First-principles data

OH-terminated amorphous SiO2 (4.1 OH nm⁻²), reaction O-H* + SiH3(nBu) → O-SiH2(nBu)* + H2 (SiH3(nBu) = butylsilane), 1.45 nm² supercell, gas pressure 10 Pa; transition-state theory on r²SCAN+rVV10 (remark: this method missed its lab check on sticking probabilities; one patch of a glass that a learned potential made; the slab has a lower form); Arrhenius activation energy of the reaction from the adsorbed state (250 °C): 1.32 eV; log10 of the prefactor of the reaction from the adsorbed state in s⁻¹ (250 °C): 11.2; log10 of the rate constant of the reaction from the adsorbed state in s⁻¹ (250 °C): -1.6; log10 of the reverse rate constant in s⁻¹ (250 °C): -11.5; log10 of the reaction probability per collision (250 °C): -13.1
clean W(110) surface, reaction [CH3S]* + MoCl5 → Cl* + [CH3S]MoCl4 at a full inhibitor layer of methanethiol (bound by MeSH → CH3S* + ½ H2; 8.1 per nm²), less one molecule per cell,, 1.48 nm² supercell, gas pressure 10 Pa; transition-state theory on optB88-vdW//r²SCAN+rVV10 (remark: not checked against measurements; each molecule is taken to wait as the bound ion; from a constrained structure, not a true saddle; the adsorbed precursor is ionized, so this holds only at about one per cell; the products lie above the transition state; the reference layer relaxed to a lower form; with estimated vibrations); Arrhenius activation energy of the reaction from the adsorbed state (400 °C): 1.57 eV; log10 of the rate constant of the reaction from the adsorbed state in s⁻¹ (400 °C): -0.4
clean Cu(111) surface, reaction iPrOH → OiPr* + H* (by O-H scission; iPrOH = isopropanol), 0.88 nm² supercell, gas pressure 10 Pa; transition-state theory on r²SCAN+rVV10 (remark: this method missed its lab check on sticking probabilities); Arrhenius activation energy of the reaction from the adsorbed state (250 °C): 0.87 eV; log10 of the prefactor of the reaction from the adsorbed state in s⁻¹ (250 °C): 12.8; log10 of the rate constant of the reaction from the adsorbed state in s⁻¹ (250 °C): 4.4; log10 of the reverse rate constant in s⁻¹ (250 °C): 2.0; log10 of the reaction probability per collision (250 °C): -5.8
OH-terminated amorphous HfO2 (6.7 OH nm⁻²), reaction O-H* + GaMe3 → O-GaMe2* + CH4 (GaMe3 = trimethylgallium), 1.19 nm² supercell, gas pressure 10 Pa; transition-state theory on r²SCAN+rVV10 (remark: this method missed its lab check on sticking probabilities; one patch of a glass that a learned potential made); Arrhenius activation energy of the reaction from the adsorbed state (250 °C): 0.42 eV; log10 of the prefactor of the reaction from the adsorbed state in s⁻¹ (250 °C): 12.1; log10 of the rate constant of the reaction from the adsorbed state in s⁻¹ (250 °C): 8.1; log10 of the reverse rate constant in s⁻¹ (250 °C): -5.1; log10 of the reaction probability per collision (250 °C): -0.2
clean Mo(110) surface, reaction [C2H5O]* + Mo(CO)6 → [C2H5O]Mo(CO)5* + CO at a full inhibitor layer of ethanol (bound by EtOH → C2H5O* + ½ H2; 5.9 per nm²), less one molecule per cell,, 1.54 nm² supercell, gas pressure 10 Pa; transition-state theory on r²SCAN+rVV10 (remark: not checked against measurements; a structure isn't fully relaxed; an upper limit; from a constrained structure, not a true saddle; other bonds change too; the reference layer relaxed to a lower form; the true top may be higher; with estimated vibrations); Arrhenius activation energy of the reaction from the adsorbed state (250 °C): 4.38 eV; log10 of the prefactor of the reaction from the adsorbed state in s⁻¹ (250 °C): 13.1; log10 of the rate constant of the reaction from the adsorbed state in s⁻¹ (250 °C): -29.1; log10 of the reaction probability per collision (250 °C): -13.1
amorphous Ta2O5 with 4.7 OH per nm², reaction [C4H9S]* + MoO2Cl2 → Cl* + [C4H9S]MoO2Cl at a full inhibitor layer of butanethiol (bound by BuSH + OH* → C4H9S* + H2O; 3.1 per nm²), less one molecule per cell,, 1.27 nm² cell, gas at 10 Pa; transition-state theory on r²SCAN+rVV10 (remark: not checked against measurements; one patch of a glass that a learned potential made; the slab has a lower form; with estimated vibrations); Arrhenius activation energy of the reaction from the adsorbed state (400 °C): 0.54 eV; log10 of the prefactor of the reaction from the adsorbed state in s⁻¹ (400 °C): 12.9; log10 of the rate constant of the reaction from the adsorbed state in s⁻¹ (400 °C): 8.8; log10 of the reverse rate constant in s⁻¹ (400 °C): 8.8; Arrhenius activation energy of desorption of the gaseous product (400 °C): 1.04 eV; log10 of the prefactor of desorption of the gaseous product in s⁻¹ (400 °C): 19.5
clean Ru(0001) surface, reaction BuPO3H2 → O2P(OH)Bu* + H* (by O-H scission; BuPO3H2 = butylphosphonic acid), 1.01 nm² supercell, gas pressure 10 Pa; transition-state theory on rev-vdW-DF2//r²SCAN+rVV10 (remark: this method missed its lab check on sticking probabilities); Arrhenius activation energy of the reaction from the adsorbed state (250 °C): 0.15 eV; log10 of the rate constant of the reaction from the adsorbed state in s⁻¹ (250 °C): 11.2; log10 of the reverse rate constant in s⁻¹ (250 °C): 1.6; log10 of the reaction probability per collision (250 °C): 0.0
amorphous Si2N2O with 1.7 NH2, 3.4 OH and 3.4 NH per nm², reaction N-H* + BCl3 → N-BCl2* + HCl, 1.18 nm² cell, gas at 10 Pa; transition-state theory on r²SCAN+rVV10 (remark: this method missed its lab check on sticking probabilities; includes a surface proton's move; its edge-sharing tetrahedra may be unusually reactive; one patch of a glass that a learned potential made; the slab has a lower form; with estimated vibrations); Arrhenius activation energy of the reaction from the adsorbed state (250 °C): 0.66 eV; log10 of the prefactor of the reaction from the adsorbed state in s⁻¹ (250 °C): 13.3; log10 of the rate constant of the reaction from the adsorbed state in s⁻¹ (250 °C): 6.9
amorphous Si3N4 with surface densities of 4.3 NH2 and 4.3 NH per nm², reaction N-H* + Hf(NEtMe)4 → N-Hf(NEtMe)3* + HNEtMe (Hf(NEtMe)4 = tetrakis(ethylmethylamido)hafnium) at a full inhibitor layer of acetic acid (bound by AcOH + NH2* → C2H3O2* + NH3; 4.3 per nm²), less one molecule per cell,, 1.16 nm² supercell, gas pressure 10 Pa; transition-state theory on r²SCAN+rVV10 (remark: not checked against measurements; crowded by its periodic images; its edge-sharing tetrahedra may be unusually reactive; one patch of a glass that a learned potential made; the slab has a lower form; with estimated vibrations); Arrhenius activation energy of the reaction from the adsorbed state (250 °C): 1.27 eV; log10 of the prefactor of the reaction from the adsorbed state in s⁻¹ (250 °C): 13.1; log10 of the rate constant of the reaction from the adsorbed state in s⁻¹ (250 °C): 0.9
clean (100)-oriented TiN surface, reaction MoO2Br2 → MoO2Br* + Br*, 1.16 nm² supercell, gas pressure 10 Pa; transition-state theory on rev-vdW-DF2//r²SCAN+rVV10 (remark: this method missed its lab check on sticking probabilities); Arrhenius activation energy of the reaction from the adsorbed state (250 °C): 0.67 eV; log10 of the rate constant of the reaction from the adsorbed state in s⁻¹ (250 °C): 6.1; log10 of the reverse rate constant in s⁻¹ (250 °C): 11.0; log10 of the forward rate per site in s⁻¹, ignoring the reverse reaction (250 °C): 4.1
amorphous MoO3 with 4.1 OH per nm² (a model of molybdenum's native oxide), reaction O-H* + MoF6 → O-MoF5* + HF, 1.46 nm² cell, gas at 10 Pa; transition-state theory on optB88-vdW//r²SCAN+rVV10 (remark: r2SCAN+rVV10 missed its lab check on sticking probabilities; a higher saddle may lie on the way; an unconfirmed saddle; an upper limit; from a constrained structure, not a true saddle; one patch of a glass that a learned potential made); Arrhenius activation energy of the reaction from the adsorbed state (250 °C): 1.03 eV; log10 of the rate constant of the reaction from the adsorbed state in s⁻¹ (250 °C): 3.5; log10 of the reaction probability per collision (250 °C): -11.7
Cu2O(100) with bridging OH at an areal density of 5.6/nm², standing in for copper's native oxide, reaction [C4H9S]* + Ru(tmm)(CO)3 → [C4H9S]Ru(tmm)(CO)2* + CO (Ru(tmm)(CO)3 = tricarbonyl(trimethylenemethane)ruthenium) at a full inhibitor layer of butanethiol (bound by BuSH + OH* → C4H9S* + H2O; 5.6 per nm²), 1.43 nm² supercell, gas pressure 10 Pa; transition-state theory on HSE06-D3(BJ)//r²SCAN+rVV10 (remark: not checked against measurements; from a constrained structure, not a true saddle; with estimated vibrations); Arrhenius activation energy of the reaction from the adsorbed state (250 °C): 6.28 eV; log10 of the rate constant of the reaction from the adsorbed state in s⁻¹ (250 °C): -47.6; log10 of the reaction probability per collision (250 °C): -62.7
disordered RuO2 adlayer on Ru(0001) with surface OH coverage of 3.8 per nm² (model of native RuOx on Ru), reaction [C6H5N]H* + Hf(NMe2)4 → [C6H5N]Hf(NMe2)3* + HNMe2 (Hf(NMe2)4 = tetrakis(dimethylamido)hafnium) at a full inhibitor layer of aniline (bound by aniline + OH* → C6H6N* + H2O; 3.8 per nm²), less one molecule per cell,, 1.57 nm² supercell, gas pressure 10 Pa; transition-state theory on optB88-vdW//r²SCAN+rVV10 (remark: not checked against measurements; its electronic state is in doubt; one patch of a glass that a learned potential made; with estimated vibrations); Arrhenius activation energy of the reaction from the adsorbed state (250 °C): 1.03 eV; log10 of the rate constant of the reaction from the adsorbed state in s⁻¹ (250 °C): 0.1; log10 of the reverse rate constant in s⁻¹ (250 °C): 1.7; log10 of the reaction probability per collision (250 °C): -7.8
OH-terminated amorphous Al2O3 (7.2 OH nm⁻²), reaction Ru(tmm)(CO)3 → Ru(tmm)(CO)2* + CO (Ru(tmm)(CO)3 = tricarbonyl(trimethylenemethane)ruthenium) at a full inhibitor layer of aniline (bound by aniline + OH* → C6H6N* + H2O; 4.5 per nm²), 1.11 nm² supercell, gas pressure 10 Pa; transition-state theory on HSE06-D3(BJ)//r²SCAN+rVV10 (remark: not checked against measurements; a surface atom is drawn up, over an unknown barrier; from a constrained structure, not a true saddle; one patch of a glass that a learned potential made; the slab has a lower form; with estimated vibrations); Arrhenius activation energy of the reaction from the adsorbed state (250 °C): 6.77 eV; log10 of the rate constant of the reaction from the adsorbed state in s⁻¹ (250 °C): -51.8; log10 of the reaction probability per collision (250 °C): -65.6
bare (001) face of TiSi2 in the C54 structure (Strukturbericht notation), reaction [C4H7O]* + Ru(tmm)(CO)3 → [C4H7O]Ru(tmm)(CO)2* + CO (Ru(tmm)(CO)3 = tricarbonyl(trimethylenemethane)ruthenium) at a full inhibitor layer of butanal (bound by butanal → C4H7O* + H*; 3.8 per nm²), 1.57 nm² supercell, gas pressure 10 Pa; transition-state theory on r²SCAN+rVV10 (remark: not checked against measurements; from a constrained structure, not a true saddle; the constraint may raise the top; the slab has a lower form; with estimated vibrations); Arrhenius activation energy of the reaction from the adsorbed state (250 °C): 2.36 eV; log10 of the prefactor of the reaction from the adsorbed state in s⁻¹ (250 °C): 11.4; log10 of the rate constant of the reaction from the adsorbed state in s⁻¹ (250 °C): -11.3; log10 of the reverse rate constant in s⁻¹ (250 °C): -3.4; log10 of the reaction probability per collision (250 °C): -23.6
OH-terminated amorphous TiO2 (4.1 OH nm⁻²), reaction [C6H6N]* + MoCl5 → Cl* + [C6H6N]MoCl4 at a full inhibitor layer of aniline (bound by aniline + OH* → C6H6N* + H2O; 2.7 per nm²), 1.46 nm² supercell, gas pressure 10 Pa; transition-state theory on r²SCAN+rVV10 (remark: not checked against measurements; from a constrained structure, not a true saddle; its electronic state is in doubt; one patch of a glass that a learned potential made; the products lie above the transition state; with estimated vibrations); Arrhenius activation energy of the reaction from the adsorbed state (400 °C): 0.34 eV; log10 of the prefactor of the reaction from the adsorbed state in s⁻¹ (400 °C): 13.2; log10 of the rate constant of the reaction from the adsorbed state in s⁻¹ (400 °C): 10.7
Si(100)-(2×1), with one H on each dimer atom, reaction Si-H* + Ru(C6H6)(chd) → Si-Ru(C6H6)(chd·H)* (Ru(C6H6)(chd) = (benzene)(1,3-cyclohexadiene)ruthenium), 1.18 nm² cell, gas at 10 Pa; transition-state theory on HSE06-D3(BJ)//r²SCAN+rVV10 (remark: r2SCAN+rVV10 missed its lab check on sticking probabilities; a lower path may exist; with estimated vibrations); Arrhenius activation energy of the reaction from the adsorbed state (250 °C): 1.31 eV; log10 of the rate constant of the reaction from the adsorbed state in s⁻¹ (250 °C): -0.3; log10 of the reverse rate constant in s⁻¹ (250 °C): 1.0; log10 of the forward rate per site in s⁻¹, ignoring the reverse reaction (250 °C): -7.6
Si0.5Ge0.5(100)-2×1 surface with one hydrogen atom bonded to each end of every dimer, reaction Ge-H* + GeH4 → Ge-GeH3* + H2, 1.22 nm² supercell, gas pressure 10 Pa; transition-state theory on ωB97M-V//r²SCAN+rVV10 (remark: r2SCAN+rVV10 missed its lab check on sticking probabilities; one random arrangement of the alloy); Arrhenius activation energy of the reaction from the adsorbed state (250 °C): 2.38 eV; log10 of the rate constant of the reaction from the adsorbed state in s⁻¹ (250 °C): -10.7; log10 of the reverse rate constant in s⁻¹ (250 °C): -16.0; log10 of the reaction probability per collision (250 °C): -23.0